Calculated properties

Compound	Case	Method	Remark	ε(+1/0) − E_VBM, 4H-SiC [eV]
regular C-C bond with added NH near the interface of SiO2 on the polar faces of 4H-SiC (model 4)	4H-SiC(0001) Si-face/SiO2, interface no. 1, 1.1 Å on the semiconductor side	HSE06	one site in one model; a lower structure may be missing; the defect moves or rebonds away from this site; its depth differs with its charge; this method missed its lab check	0.58